Simulation summary

Task: estimate the DFT (r2SCAN) result for a Sc-for-W substitution (Sc_{W}) in tungsten diarsenide (WAs2) (C2/m, monoclinic) (1 in 12).
Answer: unit cell dimension a 9.141 Å, cell parameter along the b axis 3.364 Å, unit cell dimension c 7.718 Å, doped-site bond distance d_avg, averaged over the 11 nearest neighbours 2.860 Å and relative change in volume per atom 1.210 %

Task: estimate the DFT (PBEsol) result for a Fe-for-Si substitution (Fe_{Si}) in α-dicobalt silicide (12.5% Fe).
Answer: unit cell dimension a 4.796 Å, cell parameter along the b axis 3.687 Å, unit cell dimension c 6.985 Å, doped-site bond distance d_avg, averaged over the 10 nearest neighbours 2.396 Å and relative change in volume per atom 0.417 %

Q: What does DFT (r2SCAN) give for Mn substituting for W (site 1 of 2) in MgW4Ir5 (P4/mmm) (1 in 16)?
A: The unit cell dimension a is 2.790 Å, the unit cell dimension c is 19.08 Å, the doped-site bond distance d_avg, averaged over the 12 nearest neighbours is 2.723 Å and the relative change in volume per atom is -0.382 %.

Q: What does DFT (r2SCAN) give for Bi3O4Br (P4/mmm, tetragonal)?
A: The unit cell dimension a is 3.949 Å and the unit cell dimension c is 9.349 Å.

Task: estimate the DFT (r2SCAN) result for a Ru-for-Ta substitution (Ru_{Ta}) (6-fold site) in Ta4AlC3 MAX phase (3.12% Ru).
Answer: unit cell dimension a 3.116 Å, unit cell dimension c 24.21 Å, doped-site bond distance d_avg, averaged over the 6 nearest neighbours 2.240 Å and relative change in volume per atom -0.313 %

Q: What does DFT (r2SCAN) give for an Ag-for-Mo substitution (Ag_{Mo}) in rocksaline MgMoN2 (1 in 8)?
A: The unit cell dimension a is 2.945 Å, the unit cell dimension c is 10.52 Å, the doped-site bond distance d_avg, averaged over the 6 nearest neighbours is 2.258 Å and the relative change in volume per atom is 2.370 %.

Task: estimate the r2SCAN+D3(BJ) result for aluminum monoselenide (AlSe) (Cmcm, orthorhombic).
Answer: unit cell dimension a 3.741 Å, cell parameter along the b axis 6.475 Å, unit cell dimension c 16.45 Å, calculated density 3.533 g/cm3, mean NN distance 2.441 Å and average distance d_avg from Al to the 4 nearest atoms 2.474 Å

Q: What does DFT (r2SCAN) give for an As-for-Au substitution (As_{Au}) in Ni2AuSn4 (R-3m, rhombohedral) (1 in 4)?
A: The unit cell dimension a is 4.280 Å, the unit cell dimension c is 26.32 Å, the doped-site bond distance d_avg, averaged over the 8 nearest neighbours is 2.839 Å and the relative change in volume per atom is 0.957 %.

Q: What does r2SCAN+D3(BJ) give for an In-for-Sn substitution (In_{Sn}) in HfSnPt2S8 (Cm, monoclinic) (1 in 4)?
A: The unit cell dimension a is 23.14 Å, the cell parameter along the b axis is 3.591 Å, the unit cell dimension c is 6.129 Å, the doped-site bond distance d_avg, averaged over the 6 nearest neighbours is 2.583 Å and the relative change in volume per atom is -0.942 %.

Q: What does DFT (r2SCAN) give for Sr substituting for Zr in c-Zr3N4 (I-43d) (1 in 12)?
A: The unit cell dimension a is 6.833 Å, the doped-site bond distance d_avg, averaged over the 8 nearest neighbours is 2.514 Å and the relative change in volume per atom is 2.519 %.

Task: estimate the DFT (r2SCAN) result for ZrTaO4 (P-1, triclinic).
Answer: unit cell dimension a 4.840 Å, cell parameter along the b axis 5.776 Å and unit cell dimension c 5.802 Å

Task: estimate the DFT (r2SCAN) result for a Ga-for-Sn substitution (Ga_{Sn}) (6-fold site) in Nb10Sn7 (P-31m, trigonal) (1 in 14).
Answer: unit cell dimension a 8.233 Å, unit cell dimension c 5.616 Å, doped-site bond distance d_avg, averaged over the 6 nearest neighbours 2.599 Å and relative change in volume per atom -1.216 %

Q: What does DFT (r2SCAN) give for Ni substituting for Co in PtCoO2 (R-3m) (14.3% Ni)?
A: The unit cell dimension a is 2.825 Å, the unit cell dimension c is 17.88 Å, the doped-site bond distance d_avg, averaged over the 6 nearest neighbours is 1.959 Å and the relative change in volume per atom is 0.663 %.

Task: estimate the DFT (r2SCAN) result for a Zn-for-Ca substitution (Zn_{Ca}) in CaCu2O3 (Pmmn, orthorhombic) (1 in 8).
Answer: unit cell dimension a 4.039 Å, cell parameter along the b axis 10.05 Å, unit cell dimension c 3.507 Å, doped-site bond distance d_avg, averaged over the 6 nearest neighbours 2.213 Å and relative change in volume per atom -2.386 %

Task: estimate the DFT (r2SCAN) result for Al substituting for Ge in Sc4Ge2Sb (I-42d) (1 in 8).
Answer: unit cell dimension a 8.471 Å, unit cell dimension c 8.339 Å, doped-site bond distance d_avg, averaged over the 8 nearest neighbours 2.937 Å and relative change in volume per atom 0.711 %

Q: What does DFT (r2SCAN) give for Nb3Ru (Pm-3n)?
A: The unit cell dimension a is 5.142 Å.

Q: What does r2SCAN+rVV10 give for PbAt2 (C2/m, monoclinic)?
A: The unit cell dimension a is 7.975 Å, the cell parameter along the b axis is 4.609 Å and the unit cell dimension c is 7.778 Å.

Task: estimate the DFT (r2SCAN) result for a Pb-for-Sn substitution (Pb_{Sn}) (3-fold site) in SnSTe (R3m, rhombohedral) (1 in 8).
Answer: unit cell dimension a 7.770 Å, unit cell dimension c 20.14 Å, doped-site bond distance d_avg, averaged over the 3 nearest neighbours 2.753 Å and relative change in volume per atom 1.675 %

Task: estimate the DFT (PBEsol) result for a Pt-for-Rh substitution (Pt_{Rh}) (site 4 of 5) in VFeRh14 (P4/mmm, tetragonal) (1 in 28).
Answer: unit cell dimension a 5.338 Å, unit cell dimension c 7.519 Å, doped-site bond distance d_avg, averaged over the 12 nearest neighbours 2.668 Å and relative change in volume per atom 0.398 %

Q: What does DFT (r2SCAN) give for Pb substituting for In (site 1 of 4) in In4Ga4P7As (Cm) (1 in 12)?
A: The unit cell dimension a is 13.51 Å, the cell parameter along the b axis is 4.047 Å, the unit cell dimension c is 13.99 Å, the doped-site bond distance d_avg, averaged over the 4 nearest neighbours is 2.651 Å and the relative change in volume per atom is 1.117 %.

Task: estimate the r2SCAN+D3(BJ) result for P substituting for Se (site 5 of 5) in In3Ga5Se5S3 (P3m1) (1 in 15).
Answer: unit cell dimension a 3.799 Å, unit cell dimension c 31.94 Å, doped-site bond distance d_avg, averaged over the 3 nearest neighbours 2.473 Å and relative change in volume per atom -0.902 %

Q: What does DFT (PBEsol) give for Co2NiAl (P4/mmm, tetragonal)?
A: The unit cell dimension a is 3.449 Å and the unit cell dimension c is 3.690 Å.

Task: estimate the DFT (r2SCAN) result for Ba6Ga5O (R-3c, rhombohedral).
Answer: unit cell dimension a 7.860 Å and unit cell dimension c 41.80 Å

Task: estimate the DFT (r2SCAN) result for an Al-for-Ge substitution (Al_{Ge}) (site 3 of 3) in ordered Sn0.25Ge0.75 (R-3m, rhombohedral) (4.17% Al).
Answer: unit cell dimension a 4.169 Å, unit cell dimension c 41.26 Å, doped-site bond distance d_avg, averaged over the 4 nearest neighbours 2.568 Å and relative change in volume per atom 0.132 %

Q: What does DFT (r2SCAN) give for a Zn-for-Pt substitution (Zn_{Pt}) in RuPtNiAl3 (P4mm, tetragonal) (1 in 4)?
A: The unit cell dimension a is 3.031 Å, the unit cell dimension c is 8.579 Å, the doped-site bond distance d_avg, averaged over the 14 nearest neighbours is 2.793 Å and the relative change in volume per atom is 0.079 %.

Task: estimate the DFT (r2SCAN) result for Sn substituting for C in Ge6Si3C (I-4m2) (1 in 5).
Answer: unit cell dimension a 3.849 Å, unit cell dimension c 27.25 Å, doped-site bond distance d_avg, averaged over the 4 nearest neighbours 2.655 Å and relative change in volume per atom 2.939 %

Q: What does DFT (r2SCAN) give for a Nb-for-Ta substitution (Nb_{Ta}) (site 1 of 3) in TiTaC2 (P4mm, tetragonal) (1 in 12)?
A: The unit cell dimension a is 3.117 Å, the unit cell dimension c is 13.18 Å, the doped-site bond distance d_avg, averaged over the 6 nearest neighbours is 2.223 Å and the relative change in volume per atom is 0.059 %.

Q: What does DFT (r2SCAN) give for Sc2MnS4 (C2/m, monoclinic)?
A: The unit cell dimension a is 13.55 Å, the cell parameter along the b axis is 3.677 Å and the unit cell dimension c is 6.417 Å.

Q: What does DFT (r2SCAN) give for Zr substituting for W (site 2 of 2) in HfW3C4 (P-1) (1 in 12)?
A: The unit cell dimension a is 3.139 Å, the cell parameter along the b axis is 5.420 Å, the unit cell dimension c is 5.485 Å, the doped-site bond distance d_avg, averaged over the 6 nearest neighbours is 2.270 Å and the relative change in volume per atom is 1.446 %.

Q: What does hybrid DFT (HSE06) give for CaH2CdO2Cl2 (P3m1, trigonal)?
A: The unit cell dimension a is 3.767 Å and the unit cell dimension c is 10.32 Å.

Q: What does DFT (r2SCAN) give for SrCa5Te6 (C2/m, monoclinic)?
A: The unit cell dimension a is 7.884 Å, the cell parameter along the b axis is 13.66 Å and the unit cell dimension c is 7.884 Å.

Task: estimate the hybrid DFT (HSE06) result for SrScCuTe3 (Cmcm, orthorhombic).
Answer: unit cell dimension a 4.261 Å, cell parameter along the b axis 14.36 Å, unit cell dimension c 10.96 Å, calculated density 5.734 g/cm3, mean NN distance 2.800 Å and shortest interatomic distance d_min 2.623 Å